Calculated properties

When CaZn3O4 (space group P-4m2) is calculated with TASK, the conduction-band effective mass is 0.34 m_e.

We ran r²SCAN on ordered Cd0.2Zn0.8O (space group C2/m) and found that its conduction-band effective mass is 0.19 m_e.

When BeMg3Te4 (space group Cm) is calculated with GGA-PBEsol, the conduction-band effective mass is 0.19 m_e.

When Cu2HgCl3I (space group P1) is calculated with GFN1-xTB (tight binding), the conduction-band effective mass is 0.31 m_e.